{"compound": "InCu2W", "space_group": "#123", "method": "hybrid DFT (HSE06)", "calculated energy gap [eV]": 0.00}
{"compound": "CoTaSi", "space_group": "#216", "method": "AM05", "calculated energy gap [eV]": 1.25}
{"compound": "AgInCu", "space_group": "#11", "system": "with the lattice vectors of CuInSn", "method": "DFT (PBEsol)", "calculated energy gap [eV]": 0.00}
{"compound": "Cs2RbAsF6", "space_group": "Fm-3m", "method": "hybrid DFT (HSE06)", "calculated energy gap [eV]": 5.75}
{"compound": "InLuO3", "space_group": "#11", "system": "with the lattice vectors of LuYO3", "method": "DFT (LDA)", "calculated energy gap [eV]": 1.33}
{"compound": "SrHfO3", "space_group": "Cmcm", "system": "on the lattice of SrPtO3", "experiment": "unstrained SrHfO3 (cubic perovskite, Pm-3m): band gap 6.1 eV", "method": "DD-r²SCANH", "calculated energy gap [eV]": 5.58}
{"compound": "cubic perovskite MoBaO3", "space_group": "#221", "system": "uniaxial strain ε = -2% along [111]", "method": "HSE12s+SOC", "calculated energy gap [eV]": 0.00}
{"compound": "NbTiK2O6", "space_group": "#225", "method": "hybrid DFT (HSE06)", "calculated energy gap [eV]": 0.00}
{"compound": "TiHfZn2N4", "space_group": "#10", "method": "DD-RSH-CAM", "calculated energy gap [eV]": 2.04}
{"compound": "SnCdAg2Se3S", "space_group": "#6", "method": "hybrid DFT (HSE06)", "remark": "doubtful: this method may have relaxed the cell to another structure than the given one", "calculated energy gap [eV]": 0.17}
{"compound": "WC2", "space_group": "#166", "method": "DFT (PBEsol)", "calculated energy gap [eV]": 0.00}
{"compound": "cubic indium nitride", "experiment": "band gap 0.61 eV (zincblende, direct)", "method": "vdW-DF3-opt2", "calculated energy gap [eV]": 0.00}